With HSE06, we obtain for CsK2Cr3Te6 [C2/m] (spins alternating (001) planes) a calculated energy gap of 0.91 eV. Calculations on BaSrTi2Sn4O12 [#107] (+1% biaxial strain in the (001) plane) with GW (G0W0 from HSE06) yield a calculated smallest direct gap of 3.542 eV. Calculations on SrAg2SeTe [#156] (+1.5% biaxial strain in the (10-10) plane) with r2SCAN yield a ΔE vs. the undeformed cell of 2.794 meV per atom and a ⟨σ_∥⟩ (tension positive) of 1.085 GPa. With LDA, we obtain for titanium nickelide austenite a ΔE_f of -0.37 eV per atom. Experimentally, it has a formation enthalpy of -15.9 kcal/mol (CsCl type, 298 K). With PET-MAD-S 1.6+D3(BJ) (machine-learned potential), we obtain for 9R-ZnS [R3m] an elastic constant C44 of 28.07 GPa, a Hill-averaged Poisson ratio of 0.313, a polycrystalline longitudinal elastic wave velocity v_l of 5.407 km s⁻¹, a transverse wave speed c_T in a polycrystalline solid of 2.823 km s⁻¹ and a Debye temperature Θ_D from the average sound velocity of 350.5 K. In experiments on ZnS (phase not stated), the Poisson's ratio is 0.29 and the longitudinal speed of sound is 5.51 km/s. In experiments on ZnS (sphalerite, F-43m), the transverse speed of sound is 2.56 km/s. In experiments on ZnS (zincblende, F-43m), the Debye temperature is 300 K (300 K). Calculations on NbWMn4 [#164] (+1% biaxial strain in the (0001) plane) with PET-MAD-S 1.6 (machine-learned potential) yield a ΔE vs. the undeformed cell of 2.649 meV per atom and a ⟨σ_∥⟩ (tension positive) of 3.270 GPa. Calculations on Mg2Hg3ZnS6 [#156] (at 1 GPa) with r2SCAN yield a calculated energy gap of 0.90 eV. Calculations on Pd4In [Imma] with PBEsol yield a ΔE_f of -0.30 eV per atom. With GLLB-SC, we obtain for β-acetonitrile (C2H3N) [Cmc21] (at 4 GPa) an electron band mass of 1.10 m_0. With r2SCAN, we obtain for SrLuF5 [#15] a mean bond length between the Lu site and its 8 nearest neighbours of 2.233 Å. With LDA, we obtain for Hg2Cu2S3Te [Cm] (remark: doubtful: it includes the strain energy of another functional's geometry) a ΔE_f of -0.17 eV per atom. Calculations on Sc5RhZn4 [#123] with HSE06 yield a DOS within ~0.2 eV of E_F of 0.454 states/eV per atom. Calculations on CaIn2GeO6 [#148] (R-3 order with 20% unlike pairs) with HSE06 yield a calculated energy gap of 3.32 eV. Calculations on Mo2RhNi5 [#38] with PET-OMat-S (machine-learned potential) yield a lowest Γ-point phonon frequency excluding acoustic modes (imaginary reported as negative) of 118.5 cm^-1. With PBEsol, we obtain for CaPdP [P63/mmc] (+2% biaxial strain in the (10-10) plane) a DOS within ~0.2 eV of E_F of 0.594 states/eV per atom, a ΔE vs. the undeformed cell of 6.505 meV per atom and a ⟨σ_∥⟩ (tension positive) of 2.641 GPa. With rMS-RPBEl, we obtain for In3GaPAs3 [P3m1] a cell volume per atom of 27.0 Å3/atom.